thermal ALD of Ru on Ru(0001) from [RuCl2(CO)3]2, then NH3, then H2, doses: 10 Pa for 2 s then 100 Pa for 10 s then 100 Pa for 10 s, with 5 s purges
functional: a mean-field microkinetic model on rev-vdW-DF2 (worse than guessing on published processes)
remark: this model missed its lab check; the model has no sink for the precursor's carbon, so any that stays limits growth; unlimited, CVD-like growth from an endless supply of gas
net Ru deposition per ALD cycle at 400 °C: 21 atoms/nm²